At the r²SCAN+rVV10 level, HfO3Sn(011) surface (#38) (remark: perhaps lowered by a distortion) shows a surface energy of 0.93 J/m2.

At the r²SCAN+rVV10 level, BHf4N3(100) surface (#221) shows a surface energy of 1.97 J/m2.

According to r2SCAN, ScSi2Zr2(101) surface (#127) has a surface energy of 2.06 J/m2.

According to r²SCAN+rVV10, AgSn2Te3(103) surface (#71) has a surface energy of 0.40 J/m2.

At the r²SCAN+rVV10 level, AlBiCd2O6(001) surface (#14) shows a surface energy of 1.45 J/m2.

At the r2SCAN level, GeHoLi(11-20) surface (#189) shows a surface energy of 1.37 J/m2.

At the r2SCAN level, the (115) surface of Pt6Si5 (P21/m) shows a surface energy of 1.63 J/m2.

According to r2SCAN, B2BaHfO6(0001) surface (#167) (remark: may be polar) has a surface energy of 1.80 J/m2.

According to r2SCAN, Fe2Pt3(010) surface (#43) has a surface energy of 1.93 J/m2.

At the r²SCAN+U level, Co8Nb8O48Sr15Zn(011) surface (#1) (nonmagnetic calculation) shows a surface energy of 1.31 J/m2.

At the r2SCAN level, Ga2Hf2Tc(301) surface (#127) shows a surface energy of 2.04 J/m2.

According to r2SCAN, Cu2Ge2La(103) surface (#139) has a surface energy of 1.01 J/m2.